[r2SCAN+rVV10] α-cristobalite SiO2(101) surface with 4.9 single silanols/nm², etch step (*O)3SiF + HCl(g) + NH3(g) → (*O)2SiClF + *OH + NH3(g) (HCl breaking the Si-O back bond, with NH3 as the proton's relay), 1.63 nm² cell (remark: this method missed its lab check on barriers; a higher saddle may lie on the way; a proton is already shared or passed in the adsorbed state; the saddle covers only a later part of the step): forward barrier from the adsorbed state = 2.07 eV